DFT results

- monoclinic HfO₂ in P2₁/c, #14, substitutional As impurity at the Hf site, total magnetic moment 1 μB for q = -2 and 0 μB for q = -3: DFT-r2SCAN (remark: one charge is never the lowest (negative U); the same atoms are lower as another defect; such energies were too low in their lab check) vertical electron photoionization energy of the defect in charge state -3 1.46 eV
- hexagonal La₂O₃ in P3̄m1, #164, vacancy on the O sublattice, oxygen site having 6 lanthanum neighbours, mean distance 2.73 Å, excess of spin-up over spin-down worth 0 μB at charge 0 and 1 μB at charge -1: DD-r²SCAN (remark: one charge is never the lowest (negative U); such values missed their lab check) vertical electron photoionization energy of the defect in charge state -1 1.49 eV
- wurtzite GaN in P6₃mc, #186, N-on-Ga antisite, total magnetic moment 1 μB for q = -1 and 2 μB for q = -2: DFT-HSE06 (remark: the spin is unsure; such energies were too low in their lab check) vertical electron photoionization energy of the defect in charge state -2 1.34 eV, classical (Franck-Condon) emission energy for radiative hole capture at charge -2 1.87 eV
- wurtzite AlN in P6₃mc, #186, N-on-Al antisite, M_tot = 1 μ_B at q = -3, M_tot = 0 μ_B at q = -4, metastable state at q = -3: DFT-HSE06 (remark: an unsure charge correction; such energies were too low in their lab check) vertical electron photoionization energy of the defect in charge state -4 2.07 eV, classical (Franck-Condon) emission energy for radiative hole capture at charge -4 3.53 eV
- β-Ga₂O₃ in C2/m, #12, C in an interstitial position, total magnetic moment 0 μB for q = +2 and 1 μB for q = +1: DFT-r2SCAN (remark: one charge is never the lowest (negative U); such energies were too low in their lab check) vertical electron photoionization energy of the defect in charge state +1 1.63 eV
- diamond cubic Si in Fd-3m, Au on Si's site next to interstitial H, net spin 1 μB at charge -1 and 0 μB at charge -2: DD-r²SCAN (remark: such values missed their lab check) vertical electron photoionization energy of the defect in charge state -2 0.27 eV, classical (Franck-Condon) emission energy for radiative hole capture at charge -2 0.88 eV
- alpha-quartz SiO2 in P3221, interstitial N, net spin 0 μB at charge -1 and 1 μB at charge -2, in a metastable form at charge -1: DFT-HSE06 (remark: a lower electronic state was found; one charge is never the lowest (negative U); such energies were too low in their lab check) vertical electron photoionization energy of the defect in charge state -2 4.47 eV, classical (Franck-Condon) emission energy for radiative hole capture at charge -2 3.35 eV
- HfZrO4 in Pc, Cu on Hf's site, net spin 3 μB at charge +2 and 4 μB at charge +1, in a metastable form at charge +1: HISS (remark: the same atoms are lower as another defect; one charge is never the lowest (negative U); the host also self-traps holes; such values missed their lab check) vertical absorption energy for exciting a valence band electron to the defect at charge +2 2.53 eV
- beta-Si₃N₄, substitutional As impurity at the N site, N site type: 3 × Si at mean 1.74 Å, spin polarization 1 μB at q = -1 and 0 μB at q = -2, metastable minimum used for q = -2: HISS (remark: one charge is never the lowest (negative U); such values missed their lab check) vertical electron photoionization energy of the defect in charge state -2 2.78 eV, classical (Franck-Condon) emission energy for radiative hole capture at charge -2 3.85 eV
- baddeleyite (ZrO₂), F in an interstitial position, M_tot = 2 μ_B at q = +1, M_tot = 1 μ_B at q = 0, metastable state at q = 0: HISS (remark: the same atoms are lower as another defect; the host also self-traps holes; such values missed their lab check) vertical absorption energy for exciting a valence band electron to the defect at charge +1 2.91 eV
- corundum (Al₂O₃), substitutional P impurity at the Al site, total magnetic moment 0 μB for q = -2 and 1 μB for q = -3: DD-r²SCAN (remark: a lower electronic state was found; one charge is never the lowest (negative U); such values missed their lab check) vertical electron photoionization energy of the defect in charge state -3 4.19 eV, classical (Franck-Condon) emission energy for radiative hole capture at charge -3 5.96 eV
- ZnGaInO₄ in P2/m, #10, defect pair of a vacancy on the O sublattice and a Ga-on-Zn antisite, ordered-cation model, O site with local environment In×3, Zn×1, mean 2.12 Å, N↑ − N↓ equivalent to 0 μB at q = +3 and 1 μB at q = +2: DD-r²SCAN (remark: one charge is never the lowest (negative U); the pair isn't bound at some charges; such values missed their lab check) vertical electron photoionization energy of the defect in charge state +2 2.11 eV, classical (Franck-Condon) emission energy for radiative hole capture at charge +2 1.97 eV
- 4H-SiC, Pt in an interstitial position, total magnetic moment 0 μB for q = 0 and 1 μB for q = -1: DFT-r2SCAN (remark: such energies were too low in their lab check) vertical electron photoionization energy of the defect in charge state -1 0.96 eV, classical (Franck-Condon) emission energy for radiative hole capture at charge -1 1.65 eV
- cubic Y₂O₃, vacancy on the O sublattice, total magnetic moment 0 μB for q = 0 and 1 μB for q = -1: DD-r²SCAN (remark: such values missed their lab check) vertical electron photoionization energy of the defect in charge state -1 1.55 eV
- zinc-blende Si₀.₅Ge₀.₅, defect pair of a vacancy on the Ge sublattice and a substitutional B impurity at the Si site, chemically ordered alloy, total spin moment of 0 μ_B in the -1 charge state and 1 μ_B in the -2 charge state: DD-r²SCAN (remark: the same atoms are lower as another defect; the spin is unsure; the pair isn't bound at some charges; such values missed their lab check) vertical electron photoionization energy of the defect in charge state -2 0.37 eV, classical (Franck-Condon) emission energy for radiative hole capture at charge -2 0.72 eV, vertical absorption energy for exciting a valence band electron to the defect at charge -1 1.09 eV
- bixbyite In₂O₃, vacancy on the In sublattice, indium site having 6 oxygen neighbours, mean distance 2.19 Å, excess of spin-up over spin-down worth 1 μB at charge 0 and 0 μB at charge -1: DFT-HSE06 (remark: one charge is never the lowest (negative U); a lower electronic state was found; such energies were too low in their lab check) vertical electron photoionization energy of the defect in charge state -1 1.88 eV